Computed values

formula & symmetry & system & method & remark & ΔE$_{sub}$ [eV] \\
\hline
β-BiTaO$_{4}$ & - & Sr$_\text{Ta}$ (site 1 of 2), 1/4 substitution & optB88-vdW & doubtful: it includes the strain energy of another functional's geometry & 6.4 \\
monoclinic Y$_{6}$SiS$_{5}$ & C2/m, #12 & In$_\text{Y}$ (site 1 of 2), 1/18 substitution & DFT (PBEsol) & - & 3.5 \\
orthorhombic TiCuAl & Imma, #74 & In$_\text{Al}$, 1/12 substitution & MACE-MPA-0 (machine-learned potential) & - & 1.1 \\
monoclinic Sr$_{3}$Ga$_{2}$As$_{4}$ & C2/m, #12 & Zn$_\text{Ga}$, 1/6 substitution & r2SCAN meta-GGA & - & 0.3 \\
monoclinic ordered Cd$_{0.75}$Zn$_{0.25}$Se$_{0.5}$Te$_{0.5}$ & Pm, #6 & In$_\text{Cd}$ (site 2 of 3), 1/12 substitution & DFT-LDA & doubtful: it includes the strain energy of another functional's geometry & 0.8 \\
ZrPdSi & Pnma & Ti substituting for Zr, 1 in 8 & PET-OMat-S+D3(BJ) (machine-learned potential) & - & 0.6 \\
hexagonal BaCuBi & P6$_{3}$/mmc, #194 & Ge$_\text{Bi}$, 1/8 substitution & r2SCAN meta-GGA & - & 0.7 \\
rhombohedral BaCu$_{3}$S$_{3}$ & R$\bar{3}$, #148 & P$_\text{S}$, 1/12 substitution & DFT (PBEsol) & - & 1.3 \\
In2GaP2As & Cm & Cd substituting for In (next to 1 As and 3 P), 1 in 12 & HSE06 hybrid DFT & doubtful: it includes the strain energy of another functional's geometry & 1.3 \\
rhombohedral K$_{2}$BaSnI$_{6}$ & R3, #146 & Cs$_\text{K}$ (site 1 of 2), 1/6 substitution & r2SCAN meta-GGA & - & -0.2 \\
NiAs-type TiSe & P6$_{3}$/mmc, #194 & Mo$_\text{Ti}$, 1/18 substitution & DFT (PBEsol) & - & 2.1 \\
tetragonal Ba$_{3}$Ta$_{2}$O$_{7}$ & I4/mmm, #139 & Y$_\text{Ta}$, 1/4 substitution & r2SCAN+SOC & doubtful: it includes the strain energy of another functional's geometry & -2.9 \\
monoclinic Pd$_{6}$SnTe$_{2}$ & Cm, #8 & Ti$_\text{Sn}$, 1/4 substitution & rev-vdW-DF2 & doubtful: it includes the strain energy of another functional's geometry & -1.2 \\
triclinic Y$_{3}$Au$_{7}$Ga$_{4}$ & P$\bar{1}$, #2 & Si$_\text{Ga}$ (5-fold site), 1/8 substitution & DFT (PBEsol) & - & 0.0 \\
tetragonal Y$_{2}$Ru$_{3}$CoSi$_{4}$ & P$\bar{4}$m2, #115 & Fe$_\text{Co}$, 1/4 substitution & PET-OMat-S (machine-learned potential) & - & 0.4 \\
tetragonal SrTiO$_{3}$ & - & W$_\text{Ti}$, 1/8 substitution & vdW-DF3-opt2 & - & 3.6 \\
tetragonal Hf$_{2}$AlGe$_{4}$ & P$\bar{4}$m2, #115 & Mo$_\text{Hf}$, 1/8 substitution & DFT (PBEsol) & - & 1.5 \\
Ba2SiTe4 & P21/m & La substituting for Ba (site 2 of 2), 1 in 8 & DFT-LDA & - & 0.9 \\
monoclinic ordered Hg$_{0.125}$Zn$_{0.875}$S$_{0.875}$Te$_{0.125}$ & Pm, #6 & In$_\text{Zn}$ (site 7 of 7), 1/14 substitution & rMS-RPBEl & doubtful: it includes the strain energy of another functional's geometry & 1.7 \\
TaSn3S8 & P-3m1 & Se substituting for S (site 4 of 4), 1 in 24 & HSE06+D3(BJ) & - & 0.4 \\
tetragonal La$_{2}$PtN$_{2}$ & I4/mmm, #139 & As$_\text{N}$, 1/10 substitution & HSE06 hybrid DFT & - & 1.5 \\
triclinic Ga$_{5}$BAs$_{6}$ & P1, #1 & S$_\text{As}$ (site 5 of 6), 1/24 substitution & HSE06 hybrid DFT & doubtful & 0.3 \\
ordered W$_{0.5}$Mo$_{0.5}$S$_{0.5}$Se$_{1.5}$ & - & In$_\text{W}$ in a sheet, 1/6 substitution & PET-OMat-S (machine-learned potential) & - & 3.3 \\
monoclinic ordered ZnSnP$_{0.5}$Sb$_{1.5}$ & C2, #5 & Cu$_\text{Zn}$, 1/8 substitution & DFT-LDA & doubtful: it includes the strain energy of another functional's geometry & 0.5 \\
Ti2InN & P63/mmc & Br substituting for N, 1 in 8 & r2SCAN meta-GGA & - & 5.9 \\
Y2Cr2C3 & C2/m & P substituting for C (3-fold site), 1 in 12 & OFR2 & doubtful: it includes the strain energy of another functional's geometry & -0.6 \\
wurtzite-stannite Cu2HgGeS4 & Pmn21 & Sn substituting for Ge, 1 in 4 & vdW-DF & doubtful: it includes the strain energy of another functional's geometry & 0.0 \\
Ta2W2S7Te & P1 & Nb substituting for Ta (4-fold site), 1 in 4 & SevenNet-0 (machine-learned potential) & doubtful: it includes the strain energy of another functional's geometry & 0.0 \\
inverse Heusler Fe2CoSi & F-43m & Ni substituting for Co, 1 in 8 & DFT (PBEsol) & - & 0.3 \\
trigonal RhCu$_{3}$Al$_{6}$ & P3m1, #156 & In$_\text{Al}$ (site 1 of 6), 1/18 substitution & DFT (PBEsol) & - & 0.6 \\
orthorhombic Hf$_{4}$Nb$_{2}$TiC$_{7}$ & Imm2, #44 & N$_\text{C}$ (site 3 of 7), 1/14 substitution & DFT (PBEsol) & - & -2.1 \\
Au7Al3 & P63mc & Cd substituting for Al, 1 in 12 & HSE06 hybrid DFT & - & 0.6 \\